With ωB97M-V//ωB97X-D3(BJ), we obtain for the gas-phase dissociative ionization e⁻ + SnMe3(OPh) → SnMe3 + OPh⁺ + 2 e⁻ (remark: not checked against measurements) a thermochemical threshold energy at 0 K of 11.51 eV.
Calculations on the gas-phase ion-pair formation e⁻ + pyridine → C5H4N⁺ (SMILES [c]1ccncc1) + H⁻ + e⁻ with PBE0-D3(BJ)//ωB97X-D3(BJ) (remark: not checked against measurements) yield a thermochemical threshold energy at 0 K of 12.53 eV.
Calculations on the gas-phase reaction e + SiBr2I → SiBr2 + I⁺ + 2e with B2GP-PLYP-D3(BJ)//ωB97X-D3(BJ) (remark: not checked against measurements) yield a thermochemical threshold energy at 0 K of 11.77 eV.
Calculations on the gas-phase dissociative electron attachment e⁻ + SiCl2(py) → SiCl2⁻ + pyridine (py: pyridine) with ωB97M-V//ωB97X-D3(BJ) (remark: not checked against measurements) yield a thermochemical threshold energy at 0 K of -0.08 eV.